First-principles data

## an S vacancy with added 2 H near the interface of amorphous HfO2 on monolayer MoS2, 1.5 Å into the monolayer MoS2 from interface 1
r²SCAN+rVV10 results
remark: one site in one model; its depth differs with its charge; not checked against measurements
binding energy (positive if bound) relative to 2 free H atoms (charge 0 before and after): 5.98 eV

## an O vacancy with added 2 H near the interface of amorphous Al2O3 on monolayer WSe2, 1.7 Å into the amorphous Al2O3 from interface 1
r²SCAN+rVV10 results
remark: one site in one model; a lower structure may be missing; includes a wider rearrangement of the stack; not checked against measurements
binding energy (positive if bound) relative to 2 free H atoms (charge +2 before and after): 6.32 eV

## an O vacancy with added 2 H near the interface of amorphous SiO2 on β-Ga2O3(-201), 1.0 Å into the β-Ga2O3 from interface 1
HISS results
remark: one site in one model; the passivant doesn't stay bonded at the defect; its depth differs with its charge; not checked against measurements
binding energy (positive if bound) relative to 2 free H atoms (charge +2 before and after): 7.23 eV
binding energy (positive if bound) relative to 2 free H atoms (Fermi level at mid-gap of β-Ga2O3): 7.23 eV

## O-vacancy defect with 2 added H near the interface of amorphous SiO2 on amorphous InGaZnO4, model 2, 0.4 Å from interface 1 on the amorphous SiO2 side
DFT (r2SCAN) results
remark: one site in one model; includes a wider rearrangement of the stack; its depth differs with its charge; not checked against measurements
binding energy (positive if bound) relative to 2 free H atoms (charge 0 before and after): 4.57 eV